Calculated properties

| formula | case | functional | remark | quadrupole coupling C_Q of ¹⁷O [MHz] |
|---|---|---|---|---|
| melt-quenched amorphous InGaZnO4 (quench rate 270 K/ps) | O atom (bonded to 1 In, 2 Ga and 1 Zn; 3.73 Å from the defect) at interstitial H (charge -1; as H on metal; nearest metals In at 1.8 Å, In at 2.8 Å, Zn at 3.1 Å, Ga at 3.1 Å and Zn at 3.3 Å) | LAK on r2SCAN geometries | such values missed their lab check; a learned potential made the glass; usually not the lowest form at this charge | 3.22 |